First-principles data

compound, symmetry, case, functional, lattice parameter a [Å], lattice parameter c [Å], mean dopant–neighbour distance over the 14 closest atoms [Å], relative change in mean atomic volume [%]
rhombohedral intermetallic V3Cr4, R3m, "titanium replacing vanadium (site 1 of 3), on 1 of 12 sublattice sites", r2SCAN meta-GGA, 4.078, 17.68, 2.693, 0.846